Simulation summary

Task: estimate the r2SCAN+rVV10 result for the reaction Zn-O + HF → Zn-F + H-O of one molecule with one Zn-O bond in amorphous InGaZnO4 (at one 2.08 Å bond picked as typical, with the attacked Zn bonded to 5 O, and the leaving O to 3 Zn and 1 In at angles of 86°, 110° and 116° to the bond, in the product) (remark: a learned potential made the glass; other bonds change too; the molecule falls apart with no barrier).
Answer: distance from the attacked Zn to the leaving O 2.92 Å, distance from the attacked Zn to the molecule's F 2.31 Å, distance from the molecule's F to the transferred H 2.60 Å and distance from the leaving O to the transferred H 1.00 Å